Relaxed structures from a DFT study of S on W's site at the 1/2⟨111⟩ 71° mixed dislocation in W (Im-3m)

They can include metastable forms and reference structures, such as a clean host or a free molecule. Learned potentials proposed many of the starting structures, and made any amorphous part.

The defect in the dipole's cell (SW608), relaxed in PBEsol with the first 411 atoms held:
609
Lattice="37.532 0 -0.4553 1.2473 31.2353 0.4388 0 0 8.1959" pbc="T T T"
W 36.922 8.81 -0.157
W 33.022 10.916 -0.154
W 36.726 13.341 -0.213
W 33.29 2.059 -0.055
W 29.279 4.149 -0.1
W 21.42 4.219 -0.142
W 37.208 4.397 -0.07
W 25.363 6.362 -0.116
W 33.159 6.452 -0.11
W 17.566 6.561 -0.118
W 29.231 8.595 -0.12
W 21.526 8.669 -0.101
W 25.385 10.83 -0.106
W 17.797 11.057 -0.054
W 21.614 13.177 -0.065
W 37.399 0.061 0.01
W 13.908 8.953 -0.039
W 6.756 9.249 0.12
W 10.371 11.446 0.058
W 6.653 13.708 0.131
W 2.994 11.273 0.212
W 3.523 6.744 0.343
W 3.838 2.419 0.469
W 7.911 0.322 0.568
W 7.907 4.784 0.565
W 15.943 0.062 0.672
W 20.04 2.066 0.737
W 11.978 2.424 0.666
W 35.546 11.012 0.735
W 24.043 4.155 0.781
W 31.907 4.207 0.823
W 16.131 4.413 0.751
W 27.957 6.356 0.797
W 20.171 6.474 0.792
W 35.771 6.537 0.798
W 12.288 6.76 0.789
W 24.091 8.611 0.802
W 31.803 8.641 0.783
W 16.423 8.842 0.838
W 27.934 10.818 0.79
W 20.313 10.959 0.836
W 35.968 2.169 0.872
W 12.826 11.303 0.92
W 16.62 13.393 0.892
W 20.399 15.504 0.876
W 16.709 17.959 0.935
W 9.076 9.259 1.008
W 9.16 13.718 0.997
W 12.926 15.843 0.955
W 9.161 18.182 1.005
W 5.337 20.39 1.029
W 12.977 20.359 0.983
W 16.852 22.491 0.982
W 9.16 22.655 1.008
W 13.052 24.835 1.013
W 5.264 24.85 1.003
W 17.036 26.93 1.043
W 9.16 27.111 1.008
W 5.193 29.272 0.968
W 13.122 29.267 1.047
W 5.451 11.428 1.072
W 1.678 13.475 1.123
W 5.385 15.907 1.051
W 1.591 18.018 1.079
W 1.912 8.925 1.174
W 2.36 4.516 1.311
W 6.277 6.861 1.318
W 2.561 0.18 1.399
W 6.558 2.53 1.437
W 10.575 0.283 1.526
W 14.682 2.297 1.61
W 10.719 4.663 1.593
W 37.92 15.684 1.569
W 22.698 1.971 1.667
W 30.627 1.967 1.747
W 26.66 4.128 1.707
W 18.784 4.309 1.671
W 34.549 4.293 1.742
W 22.768 6.404 1.702
W 30.556 6.389 1.712
W 14.949 6.658 1.708
W 26.66 8.584 1.707
W 18.968 8.748 1.732
W 34.368 8.715 1.682
W 30.483 10.849 1.685
W 22.843 10.88 1.731
W 11.452 9.096 1.848
W 15.3 11.17 1.795
W 19.111 13.28 1.779
W 15.421 15.735 1.838
W 7.911 11.514 1.931
W 11.654 13.638 1.864
W 7.902 15.95 1.929
W 11.69 18.141 1.892
W 15.507 20.279 1.878
W 7.886 20.421 1.924
W 4.017 22.598 1.932
W 11.729 22.629 1.912
W 15.649 24.765 1.923
W 7.863 24.883 1.917
W 3.912 27.032 1.891
W 11.777 27.084 1.933
W 7.839 29.327 1.903
W 4.376 9.074 2.019
W 4.16 13.613 1.998
W 4.102 18.114 1.963
W 15.78 29.173 1.978
W 19.877 31.177 2.043
W 0.517 11.131 2.072
W 0.861 6.637 2.158
W 35.952 31.177 2.249
W 5.245 0.282 2.342
W 1.129 2.289 2.257
W 5.096 4.655 2.27
W 9.261 2.533 2.429
W 13.256 0.18 2.469
W 17.369 2.176 2.541
W 9.531 6.867 2.54
W 36.726 13.341 2.519
W 29.279 4.149 2.632
W 21.42 4.219 2.59
W 13.451 4.529 2.555
W 25.363 6.362 2.616
W 33.159 6.452 2.622
W 17.566 6.561 2.614
W 29.231 8.595 2.612
W 21.526 8.669 2.631
W 36.922 8.81 2.575
W 25.385 10.83 2.626
W 33.022 10.916 2.578
W 37.399 0.061 2.742
W 33.29 2.059 2.677
W 37.208 4.397 2.662
W 13.908 8.953 2.693
W 17.797 11.057 2.678
W 21.614 13.177 2.667
W 14.137 13.515 2.74
W 17.91 15.619 2.723
W 10.371 11.446 2.79
W 10.42 15.925 2.807
W 14.206 18.062 2.78
W 6.628 18.173 2.849
W 18.023 20.182 2.768
W 10.435 20.409 2.82
W 6.588 22.644 2.835
W 14.294 22.57 2.815
W 2.66 24.786 2.824
W 10.456 24.877 2.831
W 6.541 27.09 2.815
W 2.529 29.18 2.769
W 10.478 29.326 2.844
W 6.756 9.249 2.852
W 2.994 11.273 2.944
W 6.653 13.708 2.863
W 2.88 15.809 2.904
W 2.798 20.323 2.869
W 14.401 27.02 2.856
W 18.451 29.062 2.905
W 3.523 6.744 3.075
W 3.838 2.419 3.201
W 7.911 0.322 3.3
W 7.907 4.784 3.297
W 15.943 0.062 3.404
W 11.978 2.424 3.398
W 20.04 2.066 3.469
W 24.043 4.155 3.513
W 16.131 4.413 3.483
W 27.957 6.356 3.529
W 20.171 6.474 3.524
W 35.771 6.537 3.53
W 12.288 6.76 3.521
W 24.091 8.611 3.534
W 31.803 8.641 3.515
W 27.934 10.818 3.522
W 35.546 11.012 3.467
W 35.968 2.169 3.604
W 31.907 4.207 3.555
W 16.423 8.842 3.57
W 20.313 10.959 3.568
W 16.62 13.393 3.624
W 20.399 15.504 3.608
W 9.076 9.259 3.741
W 12.826 11.303 3.652
W 9.16 13.718 3.729
W 12.926 15.843 3.687
W 16.709 17.959 3.667
W 9.161 18.182 3.737
W 12.977 20.359 3.715
W 16.852 22.491 3.714
W 9.16 22.655 3.74
W 13.052 24.835 3.745
W 5.264 24.85 3.735
W 9.16 27.111 3.74
W 5.193 29.272 3.7
W 5.451 11.428 3.804
W 5.385 15.907 3.783
W 1.591 18.018 3.811
W 5.337 20.39 3.761
W 17.036 26.93 3.775
W 13.122 29.267 3.779
W 1.912 8.925 3.906
W 1.678 13.475 3.855
W 2.36 4.516 4.043
W 6.277 6.861 4.05
W 2.561 0.18 4.131
W 6.558 2.53 4.169
W 10.576 0.283 4.258
W 14.682 2.297 4.342
W 10.719 4.663 4.325
W 37.92 15.684 4.301
W 22.698 1.971 4.399
W 26.66 4.128 4.439
W 18.784 4.309 4.403
W 22.768 6.404 4.434
W 30.556 6.389 4.444
W 14.949 6.658 4.44
W 26.66 8.584 4.439
W 34.368 8.715 4.414
W 30.483 10.849 4.417
W 30.627 1.967 4.479
W 34.549 4.293 4.474
W 18.968 8.748 4.464
W 22.843 10.88 4.463
W 15.3 11.17 4.526
W 19.111 13.28 4.511
W 11.452 9.096 4.58
W 11.655 13.638 4.596
W 15.421 15.735 4.57
W 11.69 18.141 4.624
W 15.507 20.279 4.61
W 11.729 22.629 4.644
W 7.863 24.883 4.649
W 3.912 27.032 4.623
W 7.839 29.327 4.635
W 7.911 11.514 4.663
W 4.16 13.613 4.73
W 7.902 15.95 4.661
W 4.102 18.114 4.695
W 7.886 20.421 4.656
W 4.017 22.598 4.664
W 15.649 24.765 4.655
W 11.777 27.084 4.665
W 15.78 29.173 4.71
W 4.376 9.074 4.751
W 0.517 11.131 4.804
W 19.877 31.177 4.775
W 0.861 6.637 4.89
W 1.129 2.289 4.989
W 5.096 4.655 5.002
W 35.952 31.177 4.981
W 5.245 0.282 5.074
W 13.256 0.18 5.201
W 9.261 2.533 5.161
W 17.369 2.176 5.273
W 21.42 4.219 5.322
W 13.451 4.529 5.287
W 25.363 6.362 5.348
W 17.566 6.561 5.346
W 9.53 6.866 5.272
W 29.231 8.595 5.344
W 36.922 8.81 5.307
W 33.022 10.916 5.31
W 36.726 13.341 5.251
W 33.29 2.059 5.409
W 29.279 4.149 5.364
W 37.207 4.397 5.394
W 33.159 6.452 5.354
W 21.526 8.669 5.363
W 13.908 8.953 5.425
W 25.385 10.83 5.358
W 17.797 11.057 5.41
W 21.614 13.177 5.399
W 37.399 0.061 5.474
W 10.371 11.446 5.522
W 14.137 13.515 5.472
W 17.91 15.619 5.455
W 10.42 15.925 5.539
W 14.206 18.062 5.511
W 18.023 20.182 5.5
W 14.294 22.57 5.547
W 6.541 27.09 5.547
W 2.529 29.18 5.501
W 6.756 9.249 5.584
W 6.653 13.708 5.595
W 2.88 15.809 5.636
W 6.628 18.173 5.581
W 2.798 20.323 5.601
W 10.435 20.409 5.552
W 6.588 22.644 5.567
W 2.66 24.786 5.556
W 10.456 24.877 5.563
W 14.401 27.02 5.588
W 18.451 29.062 5.637
W 10.478 29.326 5.576
W 2.994 11.273 5.676
W 3.523 6.744 5.807
W 3.838 2.419 5.933
W 7.911 0.322 6.032
W 7.907 4.784 6.029
W 15.943 0.062 6.136
W 11.978 2.424 6.13
W 20.04 2.066 6.201
W 24.043 4.155 6.245
W 16.131 4.413 6.215
W 31.803 8.641 6.246
W 35.546 11.012 6.199
W 35.968 2.169 6.336
W 31.907 4.207 6.287
W 27.957 6.356 6.261
W 20.171 6.474 6.256
W 35.771 6.537 6.262
W 12.288 6.76 6.253
W 24.091 8.611 6.266
W 16.423 8.842 6.302
W 27.934 10.818 6.254
W 20.313 10.959 6.3
W 20.399 15.504 6.34
W 12.826 11.303 6.384
W 16.62 13.393 6.356
W 12.926 15.843 6.419
W 16.709 17.959 6.399
W 12.977 20.359 6.447
W 16.852 22.491 6.446
W 5.193 29.272 6.432
W 9.076 9.26 6.472
W 5.451 11.428 6.536
W 9.16 13.718 6.46
W 5.385 15.907 6.515
W 1.591 18.018 6.543
W 9.161 18.182 6.469
W 5.337 20.39 6.493
W 9.16 22.655 6.472
W 13.052 24.835 6.477
W 5.264 24.85 6.467
W 17.036 26.93 6.507
W 9.16 27.111 6.472
W 13.122 29.267 6.511
W 1.912 8.925 6.638
W 1.678 13.475 6.587
W 2.36 4.516 6.775
W 6.277 6.861 6.782
W 2.561 0.18 6.863
W 6.558 2.53 6.901
W 10.575 0.283 6.99
W 37.92 15.684 7.033
W 22.698 1.971 7.132
W 14.682 2.297 7.074
W 18.784 4.309 7.135
W 10.719 4.663 7.057
W 34.368 8.715 7.146
W 30.483 10.849 7.149
W 30.627 1.967 7.211
W 26.66 4.128 7.171
W 34.549 4.293 7.206
W 22.768 6.404 7.166
W 30.556 6.389 7.176
W 14.949 6.658 7.172
W 26.66 8.584 7.171
W 18.968 8.748 7.196
W 22.843 10.88 7.195
W 19.111 13.28 7.243
W 11.452 9.096 7.312
W 15.3 11.17 7.259
W 11.654 13.638 7.328
W 15.421 15.735 7.302
W 15.507 20.279 7.342
W 7.911 11.514 7.395
W 7.902 15.95 7.393
W 4.102 18.114 7.427
W 11.69 18.141 7.356
W 7.886 20.421 7.388
W 4.017 22.598 7.396
W 11.729 22.629 7.376
W 15.649 24.765 7.387
W 7.863 24.883 7.381
W 3.912 27.032 7.355
W 11.777 27.084 7.397
W 15.78 29.173 7.442
W 7.839 29.327 7.367
W 4.376 9.074 7.483
W 0.517 11.131 7.536
W 4.16 13.613 7.462
W 19.877 31.177 7.507
W 0.861 6.637 7.622
W 1.129 2.289 7.721
W 5.096 4.655 7.734
W 35.952 31.177 7.713
W 5.245 0.282 7.806
W 13.256 0.18 7.933
W 9.261 2.532 7.893
W 17.369 2.176 8.005
W 13.451 4.529 8.019
W 9.531 6.866 8.004
W 14.137 13.515 8.204
W 17.91 15.619 8.187
W 14.206 18.062 8.244
W 18.023 20.182 8.232
W 2.529 29.18 8.234
W 10.42 15.925 8.271
W 6.628 18.173 8.313
W 2.798 20.323 8.333
W 10.435 20.409 8.284
W 6.588 22.644 8.299
W 14.294 22.57 8.279
W 2.66 24.786 8.288
W 10.456 24.877 8.295
W 14.401 27.02 8.32
W 6.541 27.09 8.279
W 10.478 29.326 8.308
W 2.88 15.809 8.368
W 18.451 29.062 8.369
W 25.342 1.913 -0.13
W 29.191 13.064 -0.136
S 28.916 22.451 0.222
W 26.2 24.364 0.161
W 22.366 26.711 0.161
W 22.564 31.06 0.245
W 26.555 28.705 0.285
W 30.713 26.587 0.435
W 30.572 30.957 0.371
W 34.939 24.596 0.55
W 34.686 28.945 0.455
W 35.288 20.112 0.635
W 31.25 22.16 0.613
W 31.719 13.122 0.749
W 35.434 15.555 0.687
W 31.665 17.611 0.716
W 27.98 1.912 0.811
W 24.129 13.099 0.822
W 27.918 15.286 0.784
W 27.933 19.714 0.782
W 24.176 17.611 0.851
W 20.53 20.073 0.921
W 24.408 22.149 0.871
W 1.445 22.523 1.031
W 20.873 24.579 1.006
W 1.267 26.943 0.971
W 25.087 26.583 1.124
W 21.136 28.943 1.105
W 25.244 30.958 1.19
W 29.258 28.711 1.281
W 33.256 31.057 1.315
W 29.547 24.441 1.444
W 33.444 26.713 1.397
W 37.381 29.068 1.386
W 37.799 20.229 1.52
W 33.856 22.315 1.514
W 37.572 24.698 1.457
W 34.23 13.221 1.635
W 34.142 17.762 1.587
W 30.37 19.76 1.64
W 26.657 13.056 1.709
W 30.437 15.322 1.661
W 26.673 17.533 1.712
W 26.767 21.956 1.728
W 22.894 15.401 1.758
W 19.205 17.849 1.822
W 23.009 19.945 1.797
W 19.406 22.396 1.879
W 23.525 24.477 1.932
W 19.688 26.825 1.964
W 23.84 28.817 2.05
W 27.907 30.917 2.147
W 27.895 26.459 2.154
W 31.977 28.82 2.244
W 32.277 24.471 2.347
W 36.136 26.838 2.327
W 36.412 22.428 2.407
W 32.942 15.424 2.538
W 36.625 17.9 2.47
W 32.821 19.965 2.487
W 25.342 1.913 2.602
W 29.191 13.064 2.597
W 25.399 15.314 2.64
W 29.171 17.508 2.586
W 29.082 21.975 2.623
W 21.69 17.729 2.707
W 25.461 19.802 2.663
W 21.931 22.288 2.76
W 18.256 24.676 2.833
W 26.277 24.366 2.9
W 22.367 26.71 2.893
W 26.555 28.708 3.022
W 22.563 31.06 2.977
W 30.573 30.957 3.105
W 30.723 26.584 3.185
W 34.686 28.946 3.186
W 34.948 24.596 3.282
W 35.434 15.554 3.419
W 31.66 17.619 3.447
W 35.297 20.108 3.366
W 31.458 22.143 3.402
W 27.98 1.912 3.544
W 31.718 13.122 3.482
W 27.916 15.285 3.515
W 27.918 19.704 3.515
W 24.13 13.101 3.554
W 24.175 17.606 3.584
W 24.401 22.147 3.612
W 20.531 20.074 3.655
W 20.874 24.579 3.741
W 1.267 26.943 3.702
W 1.444 22.524 3.762
W 21.137 28.943 3.837
W 25.098 26.573 3.853
W 25.243 30.958 3.922
W 29.26 28.706 4.012
W 33.257 31.057 4.048
W 29.543 24.37 4.139
W 33.445 26.713 4.129
W 37.381 29.068 4.118
W 37.572 24.698 4.189
W 34.137 17.761 4.319
W 37.802 20.229 4.253
W 33.898 22.309 4.26
W 26.658 13.056 4.441
W 34.23 13.221 4.367
W 30.441 15.325 4.396
W 30.377 19.792 4.368
W 22.894 15.4 4.492
W 26.663 17.52 4.45
W 23.013 19.948 4.534
W 26.774 21.972 4.455
W 19.204 17.849 4.554
W 19.41 22.396 4.612
W 23.532 24.476 4.658
W 19.689 26.826 4.695
W 23.839 28.818 4.78
W 27.907 26.45 4.894
W 27.907 30.916 4.879
W 31.976 28.817 4.978
W 36.418 22.427 5.144
W 32.286 24.487 5.088
W 36.136 26.837 5.06
W 36.625 17.897 5.202
W 32.83 19.955 5.223
W 25.342 1.913 5.335
W 29.191 13.064 5.328
W 32.943 15.426 5.271
W 29.165 17.515 5.311
W 29.086 21.977 5.318
W 25.401 15.315 5.373
W 21.69 17.732 5.439
W 25.473 19.806 5.403
W 21.949 22.293 5.498
W 26.29 24.361 5.637
W 18.257 24.676 5.564
W 22.368 26.71 5.625
W 26.556 28.707 5.749
W 22.563 31.06 5.709
W 30.572 30.955 5.836
W 30.703 26.565 5.914
W 34.684 28.945 5.918
W 34.945 24.597 6.015
W 35.297 20.108 6.103
W 31.439 22.14 6.114
W 31.719 13.121 6.214
W 27.918 15.283 6.248
W 35.433 15.555 6.152
W 31.653 17.634 6.185
W 27.939 19.706 6.244
W 27.98 1.911 6.275
W 24.129 13.101 6.286
W 24.171 17.608 6.316
W 20.533 20.076 6.386
W 24.451 22.163 6.362
W 1.266 26.943 6.435
W 1.447 22.524 6.495
W 20.875 24.579 6.472
W 25.095 26.582 6.576
W 21.137 28.943 6.568
W 29.255 28.7 6.743
W 25.244 30.957 6.653
W 37.38 29.068 6.85
W 33.258 31.058 6.78
W 29.484 24.316 6.874
W 37.573 24.699 6.922
W 33.445 26.713 6.863
W 37.802 20.228 6.986
W 33.878 22.313 7.001
W 34.231 13.22 7.099
W 30.436 15.327 7.125
W 34.139 17.765 7.052
W 30.364 19.814 7.105
W 26.657 13.056 7.174
W 22.895 15.402 7.224
W 26.664 17.518 7.18
W 26.953 21.994 7.214
W 19.205 17.849 7.286
W 23.02 19.953 7.262
W 19.407 22.395 7.342
W 23.534 24.479 7.389
W 19.688 26.825 7.427
W 23.839 28.818 7.513
W 27.889 26.449 7.625
W 27.907 30.916 7.611
W 31.976 28.816 7.706
W 32.265 24.476 7.823
W 36.134 26.837 7.791
W 36.624 17.9 7.935
W 36.414 22.428 7.876
W 32.941 15.428 7.999
W 29.171 17.521 8.044
W 32.803 19.976 7.96
W 25.401 15.319 8.107
W 25.48 19.808 8.12
W 21.691 17.732 8.17
W 21.936 22.291 8.223
W 18.256 24.676 8.297
